- clean NiSi(010) (Pnma setting, b the shortest axis), Cl atom (bonded to W, and to Si of the surface; one of 2 alike) of intact adsorbed WCl5, coverage 0.89 per nm²: r²SCAN on r²SCAN+rVV10 geometries (remark: the thin slab distorts; the surface is metastable, as it has a lower form; at best metastable, as a reacted form is lower) initial-state Bader charge of Cl (no core hole) -0.68 e, Bader charge on Cl in the core-hole state, including the charge of the hole -0.09 e, adsorbate Bader electron gain in the core-hole state (overstates charge transfer) 0.55, difference between the highest and lowest initial-state Cl 2p3/2 shifts of like atoms 0.18 eV
- hydroxylated α-Al2O3(1-102) surface with 4.1 terminal and 4.1 bridging OH groups per nm², Cl atom (bonded to Hf, and to Al of the surface; accepting an H bond from O; one of 2 alike) of intact adsorbed HfCl4, coverage 0.82 per nm²: r²SCAN on r²SCAN+rVV10 geometries (remark: a bond of the surface opens) initial-state Bader charge of Cl (no core hole) -0.74 e, Bader charge on Cl in the core-hole state, including the charge of the hole -0.02 e, adsorbate Bader electron gain in the core-hole state (overstates charge transfer) 0.19, difference between the highest and lowest initial-state Cl 2p3/2 shifts of like atoms 0.15 eV
- Si0.5Ge0.5(100)-(2×1), with one Cl on each dimer atom, Cl atom (bonded to Si of the surface) of reacted ClF3 (split into Cl (on Si) and 3 × F (on Si)), coverage 0.82 per nm²: r²SCAN on r²SCAN+rVV10 geometries (remark: one random arrangement of the alloy; other products may be lower) initial-state Bader charge of Cl (no core hole) -0.72 e, Bader charge on Cl in the core-hole state, including the charge of the hole 0.01 e, adsorbate Bader electron gain in the core-hole state (overstates charge transfer) 0.26
- hexagonal V2AlC in P6_3/mmc, #194, Cl(i) migration, at the highest saddle for diffusion in three dimensions, Cl next to 6 V, host C displaced off the lattice sites: DFT-r2SCAN Cl Bader charge -1.12 e, Bader atomic volume of chlorine 14.0 Å3
- clean Mo(110) surface, Cl atom (bonded to Si) of intact adsorbed SiMeCl3, coverage 0.89 per nm²: r²SCAN on r²SCAN+rVV10 geometries (remark: at best metastable, as a reacted form is lower; the hole is probably overscreened in this small cell; a charge-transfer final state, so the main line may lie higher) Bader charge on Cl in the core-hole state, including the charge of the hole -0.10 e, adsorbate Bader electron gain in the core-hole state (overstates charge transfer) 0.68
- hydroxylated h-La2O3(0001) with 10.0 OH nm⁻², Cl atom (in AlClHO; bonded to Al; accepting an H bond from O) of the adsorbed product of the step O-AlCl2* + H2O → O-AlCl(OH)* + HCl (earlier: AlCl3 monomer binds at O-H and loses Cl as HCl), coverage 0.83 per nm²: r²SCAN on r²SCAN+rVV10 geometries (remark: one of several forms of this termination; the surface is metastable, as it has a lower form; the product may have lower forms; a little less sure, as it converged slowly) Bader charge on Cl in the core-hole state, including the charge of the hole 0.00 e, adsorbate Bader electron gain in the core-hole state (overstates charge transfer) 0.13
- hydroxylated α-cristobalite SiO2(101) (single silanols, 4.9 OH/nm²), Cl atom (in C6H18ClGaSbSi2; bonded to Ga; accepting an H bond from O) of the adsorbed product of the step O-GaCl2* + Sb(SiMe3)3 → O-GaCl(Sb(SiMe3)2)* + SiMe3Cl (earlier: GaCl3 monomer binds at O-H and loses Cl as HCl), coverage 0.61 per nm²: r²SCAN on r²SCAN+rVV10 geometries (remark: the product may have lower forms; less sure, as electrons probably drifted into a level that the hole pulls down) Bader charge on Cl in the core-hole state, including the charge of the hole 0.08 e, adsorbate Bader electron gain in the core-hole state (overstates charge transfer) 0.13
- pristine In0.5Ga0.5As (110) facet, Cl atom (bonded to Mo, and to In of the surface) of intact adsorbed MoO2Cl2, coverage 0.69 per nm²: r²SCAN on r²SCAN+rVV10 geometries (remark: the alloy is an ordered stand-in) initial-state Bader charge of Cl (no core hole) -0.63 e, Bader charge on Cl in the core-hole state, including the charge of the hole -0.01 e, adsorbate Bader electron gain in the core-hole state (overstates charge transfer) 0.33
- hydroxylated MgO(111), with 13.1 bridging OH per nm², Cl atom (bonded to Mo; one of 2 alike) of intact adsorbed MoO2Cl2, coverage 1.09 per nm²: r²SCAN on r²SCAN+rVV10 geometries (remark: a bond of the surface opens; less sure, as electrons probably drifted into a level that the hole pulls down) Bader charge on Cl in the core-hole state, including the charge of the hole 0.12 e, adsorbate Bader electron gain in the core-hole state (overstates charge transfer) 0.25
- adsorbate-free β-Ga2O3(010), Cl atom (in Cl2HSi; bonded to Si) of reacted SiHCl3 (split into Cl2HSi (on Ga and O) and Cl (on Ga)), coverage 0.73 per nm²: r²SCAN on r²SCAN+rVV10 geometries (remark: the surface is metastable, as it has a lower form; other products may be lower) initial-state Bader charge of Cl (no core hole) -0.72 e, Bader charge on Cl in the core-hole state, including the charge of the hole 0.04 e, adsorbate Bader electron gain in the core-hole state (overstates charge transfer) 0.16
- clean Pd(111) surface, Cl atom (in Cl3Si; bonded to Si; one of 2 alike) of reacted Si2Cl6 (split into Cl3Si (on Pd), 2 × Cl (on Pd) and ClSi (on Pd)), coverage 0.95 per nm²: r²SCAN on r²SCAN+rVV10 geometries (remark: other products may be lower) initial-state Bader charge of Cl (no core hole) -0.70 e, Bader charge on Cl in the core-hole state, including the charge of the hole -0.04 e, adsorbate Bader electron gain in the core-hole state (overstates charge transfer) 0.68
- clean silicon (111) surface with its 2×2 adatom–rest-atom reconstruction, Cl atom (bonded to Hf; Cl-Hf 2.37 Å; one of 2 alike) of intact adsorbed HfCl4, coverage 0.65 per nm²: r²SCAN on r²SCAN+rVV10 geometries (remark: the real surface's full reconstruction is left out; partly dissociated, with a bond stretched by over 18%; at best metastable, as a reacted form is lower) initial-state Bader charge of Cl (no core hole) -0.64 e, Bader charge on Cl in the core-hole state, including the charge of the hole 0.04 e, adsorbate Bader electron gain in the core-hole state (overstates charge transfer) 0.26